DFT results

DFT-LDA predicts that a B dopant on a Si site (BSi) in Rb2SiS3 (space group #12) (1/6 substitution) has a computed electronic gap between occupied and empty levels of 0.525 eV.
HSE12s gives Ga3Al2N2As3 (space group #8) a computed electronic gap between occupied and empty levels of 0.000 eV.